Q: What does harmonic transition-state theory on RPBE//rev-vdW-DF2 give for the reaction SiI3* → SiI2* + I* on Si-terminated tetragonal WSi2(112)?
A: The log10 of the rate constant of the forward reaction in s⁻¹ at 200 °C is 8.1, the log10 of the rate constant of the forward reaction in s⁻¹ at 300 °C is 9.0 and the log10 of the rate constant of the forward reaction in s⁻¹ at 400 °C is 9.6.

Q: What does harmonic transition-state theory on RPBE//rev-vdW-DF2 give for the reaction CH2CO* + O* → CHCO* + OH* on Ru(10-15) (remark: a lower path, on which other bonds change too, may exist)?
A: The log10 of the forward rate constant in site⁻¹ s⁻¹ at 200 °C and unit coverages is -4.0, the log10 of the forward rate constant in site⁻¹ s⁻¹ at 300 °C and unit coverages is -1.0, the log10 of the forward rate constant in site⁻¹ s⁻¹ at 400 °C and unit coverages is 1.1 and the log10 of the reverse rate coefficient in s⁻¹ per surface site at 300 °C, for unit coverages of the reacting species is -2.3.

Task: estimate the harmonic transition-state theory on optB88-vdW//rev-vdW-DF2 result for the reaction RhH(PF3)2* → Rh(PF3)2* + H* on Al/Rh-terminated RhAl(110) (remark: the same calculation in rev-vdW-DF2 missed its lab check on barriers).
Answer: log10 of the rate constant of the forward reaction in s⁻¹ at 200 °C 12.6, log10 of the rate constant of the forward reaction in s⁻¹ at 300 °C 12.7, log10 of the rate constant of the forward reaction in s⁻¹ at 400 °C 12.8 and log10 of the reverse rate coefficient in s⁻¹ per surface site at 300 °C, for unit coverages of the reacting species 10.4

Q: What does harmonic transition-state theory on r2SCAN+rVV10//rev-vdW-DF2 give for Ir(CO)(a) → Ir(a) + CO(a) on the (211) face of iridium (remark: the same calculation in rev-vdW-DF2 missed its lab check on barriers)?
A: The log10 of the rate constant of the forward reaction in s⁻¹ at 200 °C is 7.9, the log10 of the rate constant of the forward reaction in s⁻¹ at 300 °C is 8.7, the log10 of the rate constant of the forward reaction in s⁻¹ at 400 °C is 9.3 and the log10 of the reverse rate coefficient in s⁻¹ per surface site at 300 °C, for unit coverages of the reacting species is 8.1.